Calculated properties

| Formula | Symmetry | System | Method | Remark | Result |
|---|---|---|---|---|---|
| Ga3BAsBi3 | Cm, No. 8 | - | PBEsol | - | volume 26 Å³/atom |
| ZrZnPb2 | P4/mmm, No. 123 | under 1.5 GPa | LDA (VWN) | - | density of states within about 0.2 eV of the Fermi level 0.661 states/eV per atom |
| Ra3BaO4 | Cmmm, No. 65 | - | r²SCAN | doubtful | mean electron effective mass 0.50 m_e |
| rhombohedral Al4C3 | R-3m | -1% biaxial strain in the (10-10) plane | PET-OMAD-S (machine-learned potential) | - | mean lattice thermal conductivity at 300 K 22.02 W/(m K); lattice thermal conductivity across the c axis at 300 K 24.28 W/(m K); lattice thermal conductivity along the c axis at 300 K 17.52 W/(m K); mean lattice thermal conductivity at 300 K with a single isotope of each element 22.07 W/(m K) |
| BaPd2Si | R-3m, No. 166 | at the lattice parameters of BaPd2Ga | HSE06 | - | theoretical band gap 0.0 eV |
| K2Li2TiSe4 | C222 | on the lattice of K2Li2TiTe4 | PBEsol+DMFT | - | largest lasting moment of a d shell in the paramagnet 0.060 μB; largest instantaneous moment of a d shell 1.500 μB |
| ordered Rb0.25K0.5Na0.25Br | P2/m, No. 10 | (001) in-plane biaxial strain of -1.5% | PBEsol | - | static dielectric constant 7 |
| ordered Cs0.5Rb0.5AuClF2 | Cm, No. 8 | - | r²SCAN | - | formation energy -1.7 eV/atom |